First-principles data

compound, symmetry, experimental value, method, result
Cs2Cr2O7, C2/c, "refractive index = 1.95 (at 589 nm, monoclinic crystal)", r²SCAN shifted to the HSE06 gap, refractive index at 589 nm (at 32° from a) 1.87; refractive index at 589 nm (along b) 1.91; refractive index at 589 nm (at 31° from c) 1.95
C₅H₉Br₄FeN₂, P2₁, -, r²SCAN+rVV10 shifted to the HSE06 gap, refractive index at 589 nm (at 30° from a) 1.84; refractive index at 589 nm (along b) 1.85; refractive index at 589 nm (at 30° from c) 1.88
C₁₁H₁₂O₇S, P2₁/m, -, r²SCAN+rVV10 shifted to the HSE06 gap, refractive index at 589 nm (along b) 1.52; refractive index at 589 nm (at 25° from c) 1.82; refractive index at 589 nm (at 32° from a) 1.89
MgV₃I₈, C2/m, -, r²SCAN+U+rVV10 shifted to the HSE06 gap, refractive index at 589 nm (perpendicular to the ab plane) 2.12; refractive index at 589 nm (along b) 2.19; refractive index at 589 nm (along a) 2.19